DFT results

With r²SCAN, we obtain for intermetallic Co3Pt4In (P4/mmm, tetragonal) a magnetization M of 0.90 Bohr magnetons per atom.
With r2SCAN+U, we obtain for the cobalt iron gallium oxide CoFe4GaO8 (R3m, rhombohedral) a magnetization M of 0.57 Bohr magnetons per atom.
Calculations on SbTeF (P63mc, hexagonal) with r2SCAN+D4 yield a magnetization M of 0.00 Bohr magnetons per atom.
Calculations on the cesium chromium oxide CsCrO2 (C2/m, monoclinic) with r2SCAN+U yield a magnetization M of 0.00 Bohr magnetons per atom.
With HSEsol, we obtain for K2NaRhCl6 (P-3m1) a magnetization M of 0.00 Bohr magnetons per atom.
With r2SCAN+rVV10, we obtain for SrBiSe2F (P4/nmm, tetragonal) a magnetization M of 0.00 Bohr magnetons per atom.
With r²SCAN, we obtain for the magnesium manganese arsenide MgMn3As2 (P-4m2, tetragonal) a magnetization M of 0.00 Bohr magnetons per atom.
With r²SCAN, we obtain for LiYBi2 (P4/nmm) a magnetization M of 0.00 Bohr magnetons per atom.
Calculations on the cesium thallium fluoride Cs3TlF6 (Fm-3m, cubic) with HSE06 yield a magnetization M of 0.00 Bohr magnetons per atom.
Calculations on Cs3Fe3O4(SeO4)2 (C2, monoclinic) with PBE yield a magnetization M of 0.00 Bohr magnetons per atom.
Calculations on the lithium cobalt nickel germanide LiCoNiGe (F-43m, cubic) with r²SCAN yield a magnetization M of 0.00 Bohr magnetons per atom.
Calculations on the barium manganese zinc phosphide BaMnZnP2 (I-4m2, tetragonal) with r²SCAN yield a magnetization M of 0.00 Bohr magnetons per atom.
Calculations on the lithium cobalt manganese sulfide Li2CoMnS4 (I-4, tetragonal) with r²SCAN yield a magnetization M of 0.00 Bohr magnetons per atom.
With PBE, we obtain for the titanium nitride Ti4N5 (I4/m, tetragonal) a magnetization M of 0.00 Bohr magnetons per atom.
With r2SCAN+rVV10, we obtain for ScSn2NbO6 (P-31c) a magnetization M of 0.00 Bohr magnetons per atom.
With r²SCAN, we obtain for Sr2CoO3F (Cmmm, orthorhombic) a magnetization M of 0.00 Bohr magnetons per atom.
Calculations on beta-MoB2 (R-3m, rhombohedral) with PBE yield a magnetization M of 0.00 Bohr magnetons per atom.
Calculations on the potassium sodium lead selenide KNaPb2Se3 (P-1, triclinic) with r2SCAN+rVV10 yield a magnetization M of 0.00 Bohr magnetons per atom.
Calculations on NaB2F7 (P21, monoclinic) with PBE yield a magnetization M of 0.00 Bohr magnetons per atom.
With r²SCAN, we obtain for the rubidium strontium bismuth fluoride RbSrBiF6 (P-6, hexagonal) a magnetization M of 0.00 Bohr magnetons per atom.
In the lab, LaTiO3 (phase not stated) shows a saturation moment per atom of 0.0014 μB (polycrystal, 4.2 K, weak ferromagnet, approximate value). With r²SCAN, we obtain for LaTiO3 (Imma) a magnetization M of 0.20 Bohr magnetons per atom.
With PBE, we obtain for K2(NH3)H2 (P-1) a magnetization M of 0.00 Bohr magnetons per atom.
With r2SCAN+U+rVV10, we obtain for the potassium manganese palladium bromide K2MnPdBr6 (P21/c, monoclinic) a magnetization M of 0.00 Bohr magnetons per atom.
Calculations on Ni2Ta7C4S6 (R-3m, rhombohedral) with r2SCAN+rVV10 yield a magnetization M of 0.00 Bohr magnetons per atom.